| formula | symmetry | system | theory | result |
|---|---|---|---|---|
| GeV5(010) | Cmmm, orthorhombic | thickness t = 6.1 Å | HSE06 | density of electronic states g(E) within roughly 0.2 eV on either side of the Fermi level 1.073 states/eV per atom |
| CoRh4 | I4/m, tetragonal | - | r²SCAN | density of electronic states g(E) within roughly 0.2 eV on either side of the Fermi level 1.226 states/eV per atom; electron spin polarization in an energy window around EF -1.13 %; maximum local spin moment 2.240 μ_B |